Interstitial F in CaSnF6 (Fm-3m) was studied in r²SCAN with HSE06 band edges, where its no. of unpaired electrons for defect charge 0 equals 1 and its no. of unpaired electrons for defect charge -1 equals 0.00.
Within r²SCAN with HSE06 band edges, potassium substituting for barium in double perovskite Ba2O6SbY (remark: further charges may be stable) is found to have a no. of unpaired electrons for defect charge 0 of 1 and a no. of unpaired electrons for defect charge -1 of 0.00.
Zirconium substituting for cadmium in wurtzite cadmium selenide was studied in r²SCAN+rVV10 with HSE06 band edges (remark: further charges may be stable), where its no. of unpaired electrons for defect charge +2 equals 0.00 and its no. of unpaired electrons for defect charge +1 equals 1.
Within r²SCAN with HSE06 band edges, interstitial B in Bi(BF4)3 (P63/m) (remark: further charges may be stable) is found to have a no. of unpaired electrons for defect charge +3 of 0.00, a no. of unpaired electrons for defect charge +2 of 1 and a no. of unpaired electrons for defect charge +1 of 0.00.